DFT results

optB88-vdW on rev-vdW-DF2 geometries predicts that an ordered monolayer of the phosphonic acid C11H23O3P (R-PO(OH)2 → RPO3H* + ½ H2, R = undec-10-enyl) on bare Co(0001) (3.81 molecules per nm², 1 per cell) (remark: not checked against measurements; uncertain by about 0.2 μB) has an adsorption-induced change in the spin magnetic moment of the ferromagnetic slab of 0.1 μB per molecule.